{"compound": "Hf2RePt(211)", "space_group": "Fm-3m", "method": "r²SCAN", "surface energy [J/m2]": 2.36}
{"compound": "La3P2N", "space_group": "Pnma", "system": "(012) surface", "method": "r²SCAN", "surface energy [J/m2]": 0.78}
{"compound": "SrRh2Ge2(001)", "space_group": "I4/mmm", "system": "differently terminated", "method": "r²SCAN", "surface energy [J/m2]": 1.02}
{"compound": "Cu2MgSiTe4(103)", "space_group": "I-42m", "method": "r2SCAN+rVV10", "surface energy [J/m2]": 0.55}
{"compound": "LiThCu4(041)", "space_group": "Cmmm", "method": "r²SCAN", "surface energy [J/m2]": 1.30}
{"compound": "YPdIn2(010)", "space_group": "Cmcm", "method": "r²SCAN", "surface energy [J/m2]": 1.03}
{"compound": "TiGeF6(210)", "space_group": "P213", "method": "r²SCAN", "remark": "perhaps lowered by a distortion", "surface energy [J/m2]": 0.21}
{"compound": "Ir6BeGa4Al(40-1)", "space_group": "C2/m", "method": "r²SCAN", "surface energy [J/m2]": 1.77}
{"compound": "SnS2 (stannic sulfide)", "space_group": "Pnma", "system": "(001) surface", "method": "r2SCAN+rVV10", "surface energy [J/m2]": 0.24}
{"compound": "InTi4S8(0001)", "space_group": "R-3m", "method": "r²SCAN", "surface energy [J/m2]": 0.11}
{"compound": "LiGdHg6Cd4Te4Se8(2-10)", "space_group": "P1", "method": "r2SCAN+rVV10", "surface energy [J/m2]": 0.31}
{"compound": "Bi2MoO6(140)", "space_group": "Aea2", "method": "r²SCAN", "remark": "perhaps lowered by a distortion", "surface energy [J/m2]": 0.53}
{"compound": "Sr3Ca2As3", "space_group": "P63/mcm", "system": "(20-21) surface", "method": "r²SCAN", "surface energy [J/m2]": 0.67}
{"compound": "CuGeP14(01-1)", "space_group": "P-1", "method": "r²SCAN", "surface energy [J/m2]": 0.12}
{"compound": "Ca4Ti3O10(100)", "space_group": "Pmc21", "method": "r²SCAN", "surface energy [J/m2]": 0.92}
{"compound": "Ta35WN18", "space_group": "Cm", "system": "(310) surface", "method": "r²SCAN", "surface energy [J/m2]": 3.03}